Simulation summary

Crystal, Symmetry, System, Method, Result, experiment
La2N3, P-3m1, -, r2SCAN meta-GGA, DOS near E_F (about ±0.2 eV) 1.403 states/eV per atom, -
Fe2ZrGe2, I4/mmm, -, DFT-LDA, DOS near E_F (about ±0.2 eV) 1.057 states/eV per atom; spin polarization near the Fermi level -50.00 %; largest atomic spin magnetic moment 1.172 Bohr magnetons, -
Ga4AsBi3, R3m, -, optB88-vdW, DOS near E_F (about ±0.2 eV) 0.103 states/eV per atom, -
AgZnBi, C2/m, "+2.4% biaxial strain in the (010) plane, other dimensions held", HSE06 hybrid DFT, DOS near E_F (about ±0.2 eV) 0.208 states/eV per atom; E_strained − E_unstrained 7.259 meV per atom; ⟨σ_∥⟩ (tension positive) 1.991 GPa, -
BaZnGa2Ge, I-4m2, -, BLYP, DOS near E_F (about ±0.2 eV) 0.307 states/eV per atom, -
Ta2Mn3Al, P4/mmm, -1.2% biaxial strain in the (110) plane, DFT-LDA, DOS near E_F (about ±0.2 eV) 0.977 states/eV per atom; spin polarization near the Fermi level -66.32 %; largest atomic spin magnetic moment 0.797 Bohr magnetons, -
Rh7Sn3, C2/m, +3% [010] uniaxial strain, DFT (PBEsol), "DOS near E_F (about ±0.2 eV) 0.749 states/eV per atom; E_strained − E_unstrained 6.769 meV per atom; σ (uniaxial, tension positive) 4.341 GPa", -
Mg2PtPd3, Cmmm, "(001) biaxial strain, ε = +0.75%", DFT (PBEsol), DOS near E_F (about ±0.2 eV) 0.456 states/eV per atom; E_strained − E_unstrained 0.487 meV per atom; ⟨σ_∥⟩ (tension positive) 0.761 GPa, -
CoNi3Cu2, P3m1, "uniaxially strained by +2.4% along [11-20], zero transverse strain", DFT (PBEsol), "DOS near E_F (about ±0.2 eV) 1.009 states/eV per atom; spin polarization near the Fermi level -63.03 %; largest atomic spin magnetic moment 1.686 Bohr magnetons; σ (uniaxial, tension positive) 7.790 GPa", -
B2 TaRu, Pm-3m, -, OFR2, DOS near E_F (about ±0.2 eV) 1.550 states/eV per atom; average Fermi velocity 3.288 10⁵ m/s, -
Ni3Fe, I4/mmm, -, DFT-LDA, DOS near E_F (about ±0.2 eV) 1.041 states/eV per atom; average Fermi velocity 2.315 10⁵ m/s; spin polarization near the Fermi level -63.13 %; largest atomic spin magnetic moment 2.650 Bohr magnetons, "Fe0.25Ni0.75 (Pm-3m): ordered moment 3.1 μB (single crystal, for Fe, 300 K, atomically ordered, neutron scattering)"
HfFeRhIn, F-43m, -, r2SCAN meta-GGA, DOS near E_F (about ±0.2 eV) 0.198 states/eV per atom; average Fermi velocity 2.487 10⁵ m/s; Hill shear modulus 102.4 GPa; Young's modulus (Voigt–Reuss–Hill average) 260.0 GPa; C11 308.1 GPa; C12 127.5 GPa, -